Computed values

Y3C in R-3m, (11-20) surface, 7.1 Å film; DFT (r2SCAN); density of states within about 0.2 eV of the Fermi level: 0.833 states/eV per atom
Cu$_4$As(110) in I4/m, 12.3 Å thin film; DFT-PBEsol; density of states within about 0.2 eV of the Fermi level: 0.263 states/eV per atom
Nb$_2$TiCN$_2$(110) in I4/mmm, 4.3 Å thin film; r2SCAN+SOC (remark: doubtful); density of states within about 0.2 eV of the Fermi level: 0.504 states/eV per atom
InPt$_2$Sc(110) in Fm$\bar{3}$m, 4.6 Å thin film; vdW-DF3-opt1 (remark: doubtful); density of states within about 0.2 eV of the Fermi level: 0.554 states/eV per atom